Formula & Symmetry & Theory & Bulk modulus [GPa] & lab value \\
\hline
monoclinic SnGe₂Si₃N₈ & Pm, No. 6 & MACE-MPA-0 (machine-learned potential) & 147 & - \\
monoclinic calcium titanium manganese oxide (Ca₂Ti₂MnO₈) & C2/m, No. 12 & GGA-PBEsol & 137 & - \\
tetragonal barium strontium niobium oxide (BaSrNb₂O₆) & P4/mmm, No. 123 & SevenNet-0 (machine-learned potential) & 170 & - \\
Zn4S3Te & Amm2 & PET-MAD-S 1.6 (machine-learned potential) & 66 & - \\
orthorhombic intermetallic MnFe₃ & Cmmm, No. 65 & MEAM (force field) & 165 & - \\
rock-salt CdS & Fm-3m & GGA-PBEsol & 85 & CdS (hexagonal, P63mc): bulk modulus = 59 GPa (polycrystal, 293 K) \\
monoclinic Na₄SiGeO₆ & Cm, No. 8 & GGA-PBE & 57 & - \\
In2CO & P3m1 & GGA-PBE & 96 & - \\
cubic ordered SrSe₀.₇₅S₀.₂₅ & Pm-3m, No. 221 & GGA-PBEsol & 47 & - \\
rhombohedral ScGaAlInO₆ & R3, No. 146 & DFT-LDA & 198 & - \\
rhombohedral gallium aluminum indium oxide (GaAl₂InO₆) & R3, No. 146 & GGA-PBEsol & 211 & - \\
Cd3HgSTe2Se & Cm & PET-OMat-S+D3(BJ) (machine-learned potential) & 42 & - \\